{"formula": "β-Ga2O3", "sg": "C2/m", "case": "Sr on Ga's site, on the Ga site with 6 O neighbours at a mean 2.00 Å, net spin 1 μB at charge 0 and 0 μB at charge -1", "xc": "DD-r²SCAN", "remark": "the same atoms are lower as another defect; such values missed their lab check", "Franck–Condon relaxation energy in charge state 0 after a vertical transition from charge state -1 [eV]": 1.18, "Huang-Rhys parameter for charge state 0, from the relaxed geometry of charge state -1": 33, "effective phonon energy ħΩ in charge state 0, along the 0/-1 configuration coordinate [meV]": 30, "Franck–Condon relaxation energy in charge state -1 after a vertical transition from charge state 0 [eV]": 1.40, "Huang-Rhys parameter for charge state -1, from the relaxed geometry of charge state 0": 33, "effective phonon energy ħΩ in charge state -1, along the 0/-1 configuration coordinate [meV]": 37}
{"formula": "formation of solid Ti5Si3 via 5 Ti(CH3CH(CH3)O)4(g) + 12 SiHCl3(g) → Ti5Si3(s) + 9 SiCl4(g) + 20 CH3C(CH3)O(g) + 16 H2(g)", "xc": "ωB97M-V with measured sublimation enthalpies and rev-vdW-DF2's formation energy of the solid", "remark": "this method missed its lab check", "reaction enthalpy at 298 K [eV]": 23.81}
{"formula": "rhombohedral molybdenum disulphide", "case": "Au on the Mo site", "xc": "r²SCAN+rVV10 with HSE06 band edges", "remark": "such peaks were too low in GaN", "luminescence band maximum for radiative capture of an electron by the defect with charge 0 [eV]": 0.74}
{"formula": "the aqueous cleavage of the Si-Si bond of Si(OH)3-Si(SiH3)3 (a cluster model of silicon) by OH⁻", "case": "3 further explicit waters, etchant at 1 mol/L, associative path", "xc": "ωB97M-V/SMD//B3LYP-D4", "remark": "this method missed its lab check; the change with temperature is unreliable", "maximum Gibbs energy rise from the reactants or any minimum to a later transition state at 80 °C [kJ/mol]": 54.4, "log10 of the reaction rate per bond in 1/s from the Eyring equation at 80 °C with 1 M etchant": 4.8}
{"formula": "zincblende gallium arsenide", "sg": "#216", "case": "defect pair of S on the As site and a vacant Ga site, charge -2, atom: Ga with 1 S at 2.37 Å and 3 As at 2.45 to 2.46 Å, 2.4 Å from the defect", "xc": "HSE06 ΔSCF on r²SCAN geometries", "remark": "such values missed their lab check, which had only other elements; one k-point can split like atoms by about 0.3 eV", "Ga 2p core-electron binding energy shift (ΔCEBE) relative to the pristine lattice [eV]": -0.10}
{"formula": "amorphous SiO2 with an amorphous ZrO2 overlayer", "case": "Si atom (bonded to 4 O at 1.61 to 1.64 Å; 3.5 Å from the defect's centre; 2.4 Å into the amorphous SiO2 from the interface) at interstitial H (charge +1; 2.0 Å into the amorphous SiO2 from the interface) in a stack", "xc": "HSE06 ΔSCF", "remark": "atoms' shifts narrowly missed their lab check; one small model of the interface; the frozen core made Si's shifts 12% too large in test molecules", "Si 2p chemical shift relative to the same atom in the absence of the defect [eV]": 0.16}
{"formula": "molybdenum phosphide", "sg": "#187", "case": "Os diffusing by the vacancy mechanism, occupying the P lattice site, associated with a missing P atom", "xc": "r²SCAN", "Bader charge on Os at the saddle point [e]": -0.39, "transition-state osmium magnetic moment [μB]": 0, "relaxation volume at the saddle point [Å3]": 3.7, "shortest Os–P separation in the transition-state geometry [angstrom]": 2.22, "shortest Os–Mo separation in the transition-state geometry [angstrom]": 2.45}
{"formula": "amorphous phase of In-Ga-Zn-O with 5:1:6 cation stoichiometry", "case": "O atom (bonded to 3 In and 1 Zn at 1.90 to 2.40 Å), melt-quench model no. 7, without defects", "xc": "r²SCAN", "remark": "such values missed their lab check; a learned potential made the glass", "C_Q (e²qQ/h) of ¹⁷O [MHz]": 3.05, "asymmetry ηQ of the quadrupole coupling tensor": 0.24}
{"formula": "t-Hf0.5Zr0.5O2 (100) slab in vacuum (P42/nmc, 8 cation layers)", "case": "indexed with a 3.6 × 3.6 × 5.2 Å unit cell, Hf and Zr alternating plane by plane, on every face 1 × (3 O substituted by 2 N) per 37 Å² cell", "xc": "one-shot HSE06 on r²SCAN+rVV10 orbitals and geometries", "remark": "not checked against measurements; the bare film is only metastable; it may have no barrier to the lower form; only metastable", "oxygen-to-nitrogen exchange reaction energy of the bare film with NH3, evolving H2O, per 3 O replaced by 2 N (negative when favoured) [eV]": 3.907, "Δ(E_vac − E_VBM) relative to the bare film (bulk VBM, mean of the two faces) [eV]": -0.89}
{"formula": "zincblende cadmium sulphide", "case": "Re on the Cd site, using elemental reference phases for the atomic chemical potentials", "xc": "r²SCAN with HSE06 band edges", "remark": "not checked against measurements", "defect formation energy E^f for a mid-gap Fermi level [eV]": 3.19, "defect charge state q (EF at midgap) [e]": 1}
{"formula": "planar-constrained hexagonal h-Al0.75Sc0.25N doped with Si on 6.25% of cation sites and charge-balanced by 2.08% cation vacancies", "case": "Al32Sc12Si3N48 SQS supercell, one configuration, coherent with wurtzite (0001) at +3% biaxial strain", "xc": "r²SCAN", "remark": "not checked against measurements", "energy referenced to the wurtzite film [meV per formula unit]": 130.4}
{"formula": "SiH2I2* → SiHI2* + H* step on a CoSi(100) slab with Co/Si termination and 0.6 iPr-dad per nm² already adsorbed", "case": "1.56 nm² cell, iPr-dad: 1,4-diisopropyl-1,4-diazabutadiene", "xc": "optB88-vdW//rev-vdW-DF2", "remark": "the same calculation in rev-vdW-DF2 missed its lab check on clean surfaces' barriers", "ETS relative to the gas-phase reactant [eV]": -2.29}